* bond scission of adsorbed NCCN that gives CCN* and N* on iridium (111): RPBE//rev-vdW-DF2 activation energy from the adsorbed reactant 0.90 eV
* oxidative attack of aqueous HO2⁻ on the Si–Ge bond of the Si(GeH3)F2–GeH3 cluster model of SiGe, 3 additional explicit water molecules, 1 M etchant, stepwise oxidation: ωB97M-V/C-PCM//B3LYP-D4 (remark: this method missed its lab check; no saddle was found, so a constrained structure stands in for it; in ωB97M-V/SMD it lies below a neighboring minimum, so is no barrier from that side) first transition-state free energy referenced to the reactants at infinite separation (silicon–oxygen bond formation, 25 °C) 27.4 kJ/mol
* fourth transition state in the aqueous cleavage of the Si-O bond of SiF3-OPO(OH)2 (a cluster model of phosphosilicate glass) by HF2⁻, 3 further explicit waters, etchant at 1 mol/L, associative path; at this point: Si-O breaks and H transfer: ωB97M-V/SMD//B3LYP-D4 Si(central)–O(leaving) Wiberg index 0.58, intrinsic atomic orbital (IAO) charge on the Si center 2.04 e, IAO charge on the leaving O -0.98 e
* SiMe4 adsorbed on Si(111), with one H on each top Si atom, molecular adsorption, coverage 0.87 nm⁻²: r2SCAN+rVV10 nearest nonbonded approach of adsorbate H to surface H 2.45 angstrom
* bare Mo(110), reaction Hf(NMe2)4 → C8H23HfN4* + H* (by C-H scission; Hf(NMe2)4 = tetrakis(dimethylamido)hafnium) at a full inhibitor layer of 3-hexyne (bound by hexyne → C6H9* + ½ H2; 3.3 per nm²), less one molecule per cell,, 1.54 nm² cell: rev-vdW-DF2//r2SCAN+rVV10 (remark: not checked against measurements) TS energy relative to separated reactants 0.00 eV, ΔE‡ (from the adsorbed state) 0.72 eV, ΔE‡ shift of the TS level by the inhibitor (inhibited − uninhibited, best site on each) 2.82 eV, E(adsorbed products) − E(separated reactants) -0.87 eV
* methylated amorphous SiO2 (a model of SiOCH), with 2.8 Si-CH3 and 1.4 OH per nm², reaction O-H* + SiH3(NiPr2) → O-SiH2(NiPr2)* + H2 (SiH3(NiPr2) = (diisopropylamino)silane), 1.45 nm² cell: optB88-vdW//r2SCAN+rVV10 (remark: r2SCAN+rVV10 missed its lab check on barriers; one patch of a glass that a learned potential made; the slab may have a lower form) ΔE‡ (from the adsorbed state) 1.65 eV, TS energy relative to separated reactants 0.70 eV
* O interstitial in amorphous In-Ga-Zn-O (In:Ga:Zn = 2:1:1), at a site where it rests at charge 0 as a peroxide ion, with O bonded to In at 2.25 Å, In at 2.34 Å, and O bonded to In at 2.23 Å, In at 2.29 Å, In at 2.30 Å, Fermi level at the conduction band minimum, against ½O2: HISS (remark: a learned potential made the glass; not checked against measurements, and a related check on crystals missed; a single hole may be bound too weakly; one site in one model; a lower form of another sort isn't counted) E_f (q = -1) 0.02 eV
* the gas-phase dissociative ionization e⁻ + InF3(CO) → InF2(CO) + F⁺ + 2 e⁻: PBE0-D3(BJ)//ωB97X-D3(BJ) (remark: not checked against measurements) thermochemical threshold at 0 K 21.86 eV
* PtSe2/CuInP2Se6 heterostructure (monolayer on polar monolayer), √3×√3 PtSe2 on the Cu-free side of the 1×1 polar layer, rotated 30°, polar layer strained to match and polarized away from the interface: rev-vdW-DF2 with spin-orbit coupling (remark: not checked against measurements) valence band maximum relative to the vacuum above (at 0.60 of the way from Γ to M in the supercell's folded zone) -5.649 eV, contribution of layer 1 from the bottom to the valence band maximum 17 %, contribution of layer 2 from the bottom to the valence band maximum 83 %, E_C(supercell Γ) − E_vac(top) -5.056 eV, wavefunction weight on layer 1 from the bottom at the conduction band edge E_c 93 %, wavefunction weight on layer 2 from the bottom at the conduction band edge E_c 7 %
* amorphous WO3 with 4.1 OH per nm² (a model of tungsten's native oxide), H2O adsorbed on a full inhibitor layer of acetic acid (bound by AcOH + OH* → C2H3O2* + H2O; 3.4 per nm²), 1.46 nm² cell: r2SCAN+rVV10 (remark: one patch of a glass that a learned potential made) d_min(O_molecule–W_surface) 2.27 angstrom, d_min(H_molecule–O_surface) 1.79 angstrom, Bader charge of the adsorbate 0.06 e
* loss of one Cl atom from adsorbed SiCl2 to the Ni/Si-terminated NiSi(111) surface, leaving SiCl* and Cl*: r2SCAN+rVV10//rev-vdW-DF2 (remark: the same calculation in rev-vdW-DF2 missed its lab check) activation energy from the adsorbed reactant 0.34 eV, transition-state energy relative to the gas-phase reactant -2.46 eV
* unsupported 8-cation-layer (110) slab cleaved from ferroelectric o-HfO2 (Pca21), polar axis: c, adsorbed NH3: 3 per face, cell area: 36 Å²: one-shot HSE06 on r2SCAN+rVV10 orbitals and geometries (remark: not checked against measurements; some molecules are loosely bound and turn easily; sensitive to the arrangement of H) IP − IP_bare (each from the bulk valence band edge and averaged over both faces) -0.81 eV